Calculated properties

r2SCAN+rVV10 gives acetone adsorbed on bare Cu(111) (coverage 1.14 per nm², intact) a closest bonding distance of adsorbate O to surface Cu of 2.06 Å, a maximum change in C–O bond length upon adsorption of 0.019 Å, a maximum adsorption-induced C–C bond length change of -0.019 Å and a maximum change in C–H bond length upon adsorption of 0.011 Å.